tantalum vanadium silicide TaV2Si6 (C222), (001)-oriented surface, 6.4 Å thick layer; r2SCAN+SOC; calculated E_g: 0.0 eV
Hf2TiAl3 (P63/mmc), (10-10) surface, 9.2 Å film; hybrid DFT (HSE06); calculated E_g: 0.0 eV
Mg-In-Al compound MgInAl (P4/nmm), (100)-oriented surface, 9.3 Å thick layer; DFT (r2SCAN); calculated E_g: 0.0 eV
iron aluminum silicide Fe6AlSi5 (Immm), (001)-oriented surface, 5.8 Å thick layer; DFT (r2SCAN); calculated E_g: 0.0 eV
Ga4GeSb2Te (I-42m); HISS; calculated E_g: 1.1 eV
Ni-Cu-Al compound Ni4Cu3Al (I4/mmm), (100)-oriented surface, 7.2 Å thick layer; DFT (r2SCAN); calculated E_g: 0.0 eV
hafnium boride HfB12 (Fm-3m), (001)-oriented surface, 11.0 Å thick layer; DFT-PBEsol; calculated E_g: 0.0 eV
cubic perovskite BaNbO3 (Pm-3m); TASK; calculated E_g: 0.0 eV
thallium bromide TlBr (P6_3/mmc); hybrid DFT (HSE06); calculated E_g: 3.0 eV; vs experimental value: TlBr (CsCl type, Pm-3m): band gap 2.7 eV (approximate)
Fe3Ga2 (R-3m), (11-20) surface, 4.0 Å film; PBEsol+DMFT; calculated E_g: 0.0 eV
SrB2C2 (I4/mcm); WC; calculated E_g: 0.3 eV
Ti-Au-Zn compound TiAuZn2, thin film exposing the (110) face, around 9 Å in thickness; hybrid DFT (HSE06); calculated E_g: 0.0 eV
CsRbK2Sr4Bi4 (I4mm); hybrid DFT (HSE06); calculated E_g: 1.1 eV
yttrium copper phosphide YCu3P2 (P-3m1), (11-20)-oriented surface, 7.9 Å thick layer; DFT (r2SCAN); calculated E_g: 0.0 eV
Mg-Ga compound Mg3Ga (Pm-3m), (111)-oriented surface, 10.0 Å thick layer; hybrid DFT (HSE06); calculated E_g: 0.0 eV
barium zinc oxide BaZnO2 (Pna2_1), (010)-oriented surface, 7.3 Å thick layer; PBEsol+D3(BJ); calculated E_g: 2.4 eV
Ca-Rh-Al compound CaRh2Al2 (P4/mbm), (100)-oriented surface, 11.1 Å thick layer; r2SCAN+rVV10; calculated E_g: 0.0 eV
MgIrGe (P4/nmm), (100) surface, 12.2 Å film; DFT-PBEsol; calculated E_g: 0.0 eV
lanthanum bismuth selenide La3Bi2Se (P-3m1), (10-10)-oriented surface, 11.7 Å thick layer; hybrid DFT (HSE06); calculated E_g: 0.0 eV
La3B2N4 (Immm), (100)-oriented surface, 7.2 Å thick layer; HSEsol+SOC; calculated E_g: 0.0 eV
hafnium zinc nitride Hf2ZnN (R-3m), (11-20)-oriented surface, 9.6 Å thick layer; hybrid DFT (HSE06); calculated E_g: 0.0 eV
PtV2Te6 (C2/m), sheet, 2 layers; HSE06+D3(BJ); calculated E_g: 0.0 eV
plutonium osmium boride PuOsB4 (Cmmm); HSE12s (remark: not the ground state); calculated E_g: 0.0 eV
Sc2Pd2Ga (Immm); hybrid DFT (HSE06); calculated E_g: 0.0 eV
barium silver antimonide BaAg3Sb2 (C2/m), (110)-oriented surface, 8.8 Å thick layer; hybrid DFT (HSE06); calculated E_g: 0.0 eV
tantalum molybdenum boride TaMoB (Cmcm), (001)-oriented surface, 6.3 Å thick layer; rev-vdW-DF2; calculated E_g: 0.0 eV
Sc4Ru3Si, (110) film, about 9 Å thick (on the ordered crystal's own axes); TM; calculated E_g: 0.0 eV
Cd4HgSe2Te3 (R3m); hybrid DFT (HSE06); calculated E_g: 0.7 eV
SrCu2SiS4 (I-42m), (100)-oriented surface, 12.3 Å thick layer; HSE03; calculated E_g: 2.4 eV; vs experimental value: bulk SrCu2SiS4 (trigonal): band gap 3.04 eV
beryllium zinc sulfide BeZnS2 (Pmn2_1), (010)-oriented surface, 14.5 Å thick layer; HSE12s; calculated E_g: 4.0 eV
indium palladium antimonide InPd4Sb3 (Imm2), (010)-oriented surface, 11.2 Å thick layer; DFT-PBEsol; calculated E_g: 0.0 eV
Ga3Al2N3P2 (R3m), (11-20)-oriented surface, 5.1 Å thick layer; hybrid DFT (HSE06); calculated E_g: 1.7 eV